r2SCAN shifted to the HSE06 gap gives tetragonal ZnCu$_2$O$_4$ (space group I4$_1$/amd) a calculated onset above band gap of 0.20 eV, an onset of direct absorption at 10 per μm of 2.82 eV, a direct absorption at 589 nm of 0.00 per μm and an efficiency of an ideal solar cell 0.5 μm thick by direct absorption of 12.3 %.
r2SCAN+rVV10 shifted to the HSE06 gap gives Na3Bi2ScSe6 (space group C2/m) a calculated onset above band gap of 0.47 eV, an onset of direct absorption at 10 per μm of 2.73 eV, a direct absorption at 589 nm of 0.00 per μm and an efficiency of an ideal solar cell 0.5 μm thick by direct absorption of 8.0 %.
r2SCAN+rVV10 shifted to the HSE06 gap gives monoclinic NpBa$_2$Rb$_3$Te$_6$ (space group C2/m) a calculated onset above band gap of 0.10 eV, an onset of direct absorption at 10 per μm of 1.02 eV, a direct absorption at 589 nm of 18 per μm and an efficiency of an ideal solar cell 0.5 μm thick by direct absorption of 17.0 %.
r2SCAN+rVV10 shifted to the HSE06 gap gives monoclinic IrTl$_2$Br$_2$F$_4$ (space group C2/m) a calculated onset above band gap of 0.14 eV, an onset of direct absorption at 10 per μm of 4.17 eV, a direct absorption at 589 nm of 3.5 per μm and an efficiency of an ideal solar cell 0.5 μm thick by direct absorption of 21.7 %.
r2SCAN+rVV10 shifted to the HSE06 gap gives trigonal manganese silicon telluride (space group P$\bar{3}$1c) a calculated onset above band gap of 0.88 eV, an onset of direct absorption at 10 per μm of 2.26 eV, a direct absorption at 589 nm of 2.2 per μm and an efficiency of an ideal solar cell 0.5 μm thick by direct absorption of 13.2 %.
r2SCAN shifted to the HSE06 gap predicts that rhombohedral Ru$_2$SrBaO$_8$ (space group R$\bar{3}$) has a calculated onset above band gap of 0.02 eV, an onset of direct absorption at 10 per μm of 2.81 eV, a direct absorption at 589 nm of 0.00 per μm and an efficiency of an ideal solar cell 0.5 μm thick by direct absorption of 7.5 %.
r2SCAN shifted to the HSE06 gap gives monoclinic VGd$_4$O$_4$Se$_4$ (space group C2/m) a calculated onset above band gap of 0.08 eV, an onset of direct absorption at 10 per μm of 2.75 eV, a direct absorption at 589 nm of 7.5 per μm and an efficiency of an ideal solar cell 0.5 μm thick by direct absorption of 23.1 %.
r2SCAN+U shifted to the HSE06 gap predicts that trigonal CeMnP$_2$O$_8$ (space group P$\bar{3}$m1) has a calculated onset above band gap of 0.04 eV, an onset of direct absorption at 10 per μm of 1.20 eV, a direct absorption at 589 nm of 0.00 per μm and an efficiency of an ideal solar cell 0.5 μm thick by direct absorption of 26.8 %.